Simulation summary

Calculations on Mg2TiO3 in P-3m1 with r2SCAN+U yield a volume of 10 Å³/atom. With r2SCAN+U, we obtain for orthorhombic FeSbO3 in #36 an energy of formation of -1.5 eV/atom. With r2SCAN meta-GGA, we obtain for TcMnB2 in I41md a root-mean-square Fermi velocity of 3.65 10⁵ m/s, a plasma frequency along a of 3.96 eV, a plasma frequency along b of 3.96 eV and a plasma frequency along c of 2.32 eV. Calculations on orthorhombic CdEuCaSb2 in #36 with r2SCAN+rVV10 yield a volume of 31 Å³/atom. Calculations on monoclinic TiAgLiO3 in #12 with HSE06 hybrid DFT yield a volume of 11 Å³/atom. With r2SCAN meta-GGA, we obtain for MnAl6C4 in P-3m1 a bulk modulus of 132 GPa. With r2SCAN meta-GGA, we obtain for a (112)-oriented tetragonal Al2Pd2Sr surface in #129 a work function of 3.5 eV. With HSE06 hybrid DFT, we obtain for orthorhombic AuBSe2 in #33 a volume of 20 Å³/atom.